| compound | case | theory | remark | minimum Hf–O bond length [Å] | maximum Hf–O bond length [Å] | Hf–I bond length to the adsorbate [Å] |
|---|---|---|---|---|---|---|
| am-HfO2 with a surface OH concentration of 6.7 per nm² | surface Hf atom (bonded to 6 O, and to I of the adsorbate; 3.1 Å below the adsorbate-free surface's top heavy atom) beside intact adsorbed SiI4, 0.84 nm⁻² coverage | r²SCAN+rVV10 | one small patch, and a learned potential made the glass; at best metastable, as a reacted form is lower | 2.04 | 2.21 | 3.22 |